At the PBEsol level, the (101) surface of tetragonal SrRh2As2 in I4/mmm, tetragonal (d_slab = 11.4 Å) shows a computed band gap of 0.0 eV.
In experiments on ZrSe2 (1T, P-3m1), the band gap is 1.1 eV. According to r2SCAN, cubic zirconium diselenide (ZrSe2) in Fd-3m, cubic has a computed band gap of 0.3 eV.
At the HSE06 level, a (110)-cut slab of HfPtPb (t ≈ 11 Å, outermost Pb atoms replaced with Sn) shows a computed band gap of 0.0 eV.
According to r2SCAN, the (110) surface of half-Heusler VRuSb in F-43m (6.3 Å film) has a computed band gap of 0.0 eV.
According to HSE06, CsTlK2S2 in Pmn21 has a computed band gap of 2.5 eV.
According to HSE06, the (0001) surface of rhombohedral Au8AgZn6 in R-3, rhombohedral (d_slab = 10.6 Å) has a computed band gap of 0.0 eV.
When bulk AlAs (zincblende, F-43m) is measured, the band gap is 2.15 eV (300 K, indirect). According to PBEsol, the (110) surface of aluminum arsenide (AlAs) (d_slab = 4.0 Å) has a computed band gap of 1.9 eV.
According to HSE06, orthorhombic V11Pt in Immm, orthorhombic has a computed band gap of 0.0 eV.
At the r2SCAN+rVV10 level, orthorhombic PbClBr in Pnma, orthorhombic shows a computed band gap of 3.9 eV.
At the r2SCAN level, the (11-20) surface of rhombohedral FrRuF6 in R-3m, rhombohedral (d_slab = 4.1 Å) shows a computed band gap of 2.1 eV.
At the PBEsol level, the (101) surface of tetragonal MgZrN2 in I41/amd, tetragonal (d_slab = 12.0 Å) shows a computed band gap of 1.2 eV.
According to SCAN+rVV10, orthorhombic V2Fe3Pt3 in C222, orthorhombic (remark: doubtful) has a computed band gap of 0.0 eV.
At the HSE06 level, Ag2Cu7Al3 in Imm2 shows a computed band gap of 0.0 eV.
According to DD-r2SCANH, TiGeO4 in Cmmm has a computed band gap of 3.3 eV.
According to HSE06, a nanosheet of trigonal cobalt trichloride (CoCl3) in P-31m, trigonal (1 ML) has a computed band gap of 3.5 eV.
According to HSE06, the (010) surface of monoclinic HfGeN2O in Cc, monoclinic (d_slab = 12.3 Å) has a computed band gap of 3.0 eV.